DFT results

Crystal & Space group & experiment & Method & Remark & Result \\
\hline
CuRu3 & P4/mmm & - & SevenNet-l3i5 (machine-learned potential) & without LO-TO splitting & top zone-centre optical mode 276 1/cm \\
hcp strontium & P6$_{3}$/mmc, No. 194 & Sr (phase not stated): band gap = 0 eV (metallic, no gap) & DFT-PBEsol & - & theoretical bandgap 0.00 eV \\
B1 lead telluride & - & shear modulus = 22 GPa (cubic, polycrystal, 293 K), Young's modulus = 54.1 GPa (300 K, ultrasonic pulse-echo), C11 = 105.3 GPa (rock salt, 300 K), C12 = 7.7 GPa (300 K), C44 = 13.43 GPa (altaite, 298 K) & DFT-PBE & - & Hill-averaged shear modulus G$_{H}$ 24.29 GPa; E$_{Hill}$ 60.28 GPa; C11 105.2 GPa; C12 5.58 GPa; C44 14.34 GPa \\
HfSi$_{2}$Ti & P4/mmm, No. 123 & - & DFT (r2SCAN) & - & density of states within about 0.2 eV of the Fermi energy 0.239 states/eV per atom; average Fermi velocity 3.618 10⁵ m/s; intraband plasma frequency ω$_{p}$ (isotropic average) 2.203 eV; basal-plane Drude plasma energy ħω_p 2.222 eV; ħω_p,c 2.164 eV; orientationally averaged ρλ figure of merit 42.32 10⁻¹⁶ Ω m² \\